Compound & Space group & Case & Theory & Remark & ⁹¹Zr nuclear quadrupole coupling constant (NQCC) [MHz] \\
\hline
monoclinic ZrO2 & P21/c & N on O's site next to interstitial H, charge +1, spin 1/2, on the O site with 3 Zr at a mean 2.09 Å, about C1 symmetry, nucleus: Zr with 6 O at 2.10 to 2.22 Å, 1 N at 2.22 Å and 1 H at 2.38 Å, 2.22 Å from the atom with the most spin & r2SCAN on HSE06 geometries & this charge is never the stable one; the sign means little, as η is near 1 & 14.7 \\